Simulation summary

According to Boltzmann equation in r2SCAN, Cu2SiTe3 (Cc) has a κL,max/κL,min at 300 K (r2SCAN, BTE) of 1.06, a r2SCAN BTE phonon thermal conductivity κph in the direction of poorest heat conduction at 300 K of 6.12 W/m-K, a ⟨Γ/ω⟩ (phonon BTE, r2SCAN, 300 K) of 1.30 % and a κl,avg (300 K, phonon BTE, r2SCAN) of 6.25 W/m-K. According to Boltzmann equation in r2SCAN+rVV10, Ra₂MnS₃ (Pnma) (remark: without scattering by spins) has a κL,max/κL,min at 300 K (r2SCAN, BTE) of 1.57, a r2SCAN BTE phonon thermal conductivity κph in the direction of poorest heat conduction at 300 K of 1.88 W/m-K and an average κ_lat (r2SCAN+vdW, 300 K) of 2.28 W/m-K. At the Boltzmann equation in r2SCAN+rVV10 level, Y2SiTe (R-3m) (remark: without scattering by electrons; metallic, and in good metals electrons carry most of the heat; the lattice part leaves out scattering by electrons, so may be too high) shows a κL,max/κL,min at 300 K (r2SCAN, BTE) of 1.08, a r2SCAN BTE phonon thermal conductivity κph in the direction of poorest heat conduction at 300 K of 14.68 W/m-K, a κl,avg (300 K, phonon BTE, r2SCAN) of 15.09 W/m-K and a r²SCAN+rVV10 κl,avg at T = 300 K and grain size d = 20 nm of 4.92 W/m-K. According to Boltzmann equation in r2SCAN+rVV10, Ga₂BiAs (I4̄2d) (remark: without scattering by electrons) has a κL,max/κL,min at 300 K (r2SCAN, BTE) of 1.11, a r2SCAN BTE phonon thermal conductivity κph in the direction of poorest heat conduction at 300 K of 10.38 W/m-K and a κl,avg (300 K, phonon BTE, r2SCAN) of 11.11 W/m-K. At the Boltzmann equation in r2SCAN level, Ca₅VO₆ (C2/m) (remark: without scattering by spins) shows a κL,max/κL,min at 300 K (r2SCAN, BTE) of 1.16, a r2SCAN BTE phonon thermal conductivity κph in the direction of poorest heat conduction at 300 K of 16.04 W/m-K and a r²SCAN-calculated mean κph at 300 K of 17.13 W/m-K. According to Boltzmann equation in r2SCAN+rVV10, Na₂VS₂F (P3̄m1) (remark: without scattering by spins) has a κL,max/κL,min at 300 K (r2SCAN, BTE) of 2.13, a r2SCAN BTE phonon thermal conductivity κph in the direction of poorest heat conduction at 300 K of 2.46 W/m-K and an average κ_lat (r2SCAN+vdW, 300 K) of 4.3 W/m-K. At the Boltzmann equation in r2SCAN level, Hf₃Al₃N (Fd3̄m) (remark: without scattering by electrons; metallic, and in good metals electrons carry most of the heat; the lattice part leaves out scattering by electrons, so may be too high) shows a κL,max/κL,min at 300 K (r2SCAN, BTE) of 1.00, a r2SCAN BTE phonon thermal conductivity κph in the direction of poorest heat conduction at 300 K of 6.21 W/m-K and a r²SCAN-calculated mean κph at 300 K of 6.2 W/m-K. According to Boltzmann equation in r2SCAN+rVV10, HgIn2GeAs4 (I-42m) (remark: without scattering by electrons; metallic, and in good metals electrons carry most of the heat; the lattice part leaves out scattering by electrons, so may be too high) has a κL,max/κL,min at 300 K (r2SCAN, BTE) of 1.05, a r2SCAN BTE phonon thermal conductivity κph in the direction of poorest heat conduction at 300 K of 3.40 W/m-K and an average κ_lat (r2SCAN+vdW, 300 K) of 3.52 W/m-K. According to Boltzmann equation in r2SCAN, AgZn₂GaSe₄ (I4̄2m) has a κL,max/κL,min at 300 K (r2SCAN, BTE) of 1.07, a r2SCAN BTE phonon thermal conductivity κph in the direction of poorest heat conduction at 300 K of 2.80 W/m-K, a mode-averaged phonon linewidth normalized by frequency at 300 K with the r2SCAN meta-GGA of 2.1 % and a κl,avg (300 K, phonon BTE, r2SCAN) of 2.93 W/m-K. At the Boltzmann equation in r2SCAN+rVV10 level, Mg₂ZnTe₃ (Cc) shows a κL,max/κL,min at 300 K (r2SCAN, BTE) of 1.13, a r2SCAN BTE phonon thermal conductivity κph in the direction of poorest heat conduction at 300 K of 9.45 W/m-K, a ⟨Γ/ω⟩ (phonon BTE, r2SCAN, 300 K) of 0.95 % and a κl,avg (300 K, phonon BTE, r2SCAN) of 9.98 W/m-K. At the Boltzmann equation in r2SCAN level, CoTa2O6 (P42/mnm) (remark: without scattering by spins) shows a κL,max/κL,min at 300 K (r2SCAN, BTE) of 1.22, a r2SCAN BTE phonon thermal conductivity κph in the direction of poorest heat conduction at 300 K of 5.30 W/m-K and a r²SCAN-calculated mean κph at 300 K of 6.1 W/m-K. According to Boltzmann equation in r2SCAN, CuPtF₆ (P1̄) (remark: without scattering by spins) has a κL,max/κL,min at 300 K (r2SCAN, BTE) of 1.18, a r2SCAN BTE phonon thermal conductivity κph in the direction of poorest heat conduction at 300 K of 2.91 W/m-K and a r²SCAN-calculated mean κph at 300 K of 3.13 W/m-K. At the Boltzmann equation in r2SCAN level, SrV₂O₅ (Pmmn) (remark: without scattering by spins) shows a κL,max/κL,min at 300 K (r2SCAN, BTE) of 2.19, a r2SCAN BTE phonon thermal conductivity κph in the direction of poorest heat conduction at 300 K of 4.36 W/m-K and a r²SCAN-calculated mean κph at 300 K of 6.87 W/m-K. According to Boltzmann equation in r2SCAN, Ba₂Sr₂CaTi₅O₁₅ (Pm) has a κL,max/κL,min at 300 K (r2SCAN, BTE) of 2.20, a r2SCAN BTE phonon thermal conductivity κph in the direction of poorest heat conduction at 300 K of 1.82 W/m-K, a ⟨Γ/ω⟩ (phonon BTE, r2SCAN, 300 K) of 5.68 % and a r²SCAN-calculated mean κph at 300 K of 3.03 W/m-K. At the Boltzmann equation in r2SCAN level, CaMgS₂ (R3̄m) shows a κL,max/κL,min at 300 K (r2SCAN, BTE) of 1.18, a r2SCAN BTE phonon thermal conductivity κph in the direction of poorest heat conduction at 300 K of 8.94 W/m-K, a mode-averaged phonon linewidth normalized by frequency at 300 K with the r2SCAN meta-GGA of 1.3 % and a κl,avg (300 K, phonon BTE, r2SCAN) of 9.48 W/m-K. According to Boltzmann equation in r2SCAN, α-MnSe (Fm-3m) (remark: without scattering by spins) has a κL,max/κL,min at 300 K (r2SCAN, BTE) of 1.00, a r2SCAN BTE phonon thermal conductivity κph in the direction of poorest heat conduction at 300 K of 4.70 W/m-K and a r²SCAN-calculated mean κph at 300 K of 4.7 W/m-K. At the Boltzmann equation in r2SCAN+rVV10 level, CdInAlS4 (I-4) shows a κL,max/κL,min at 300 K (r2SCAN, BTE) of 1.15, a r2SCAN BTE phonon thermal conductivity κph in the direction of poorest heat conduction at 300 K of 5.83 W/m-K, a mode-averaged phonon linewidth normalized by frequency at 300 K in r2SCAN with van der Waals corrections of 1.5 % and a κl,avg (300 K, phonon BTE, r2SCAN) of 6.12 W/m-K. According to Boltzmann equation in r2SCAN, CrUO4 (Pbcn) (remark: without scattering by spins) has a κL,max/κL,min at 300 K (r2SCAN, BTE) of 1.81, a smallest principal value of the lattice thermal conductivity tensor at 300 K calculated with the r²SCAN functional of 7.07 W/m-K and a κl,avg (300 K, phonon BTE, r2SCAN) of 10.45 W/m-K.